Calculated properties

DFT (PBE) predicts that In4PAsSb2 (Pm) has a heat of formation of -0.16 eV atom⁻¹.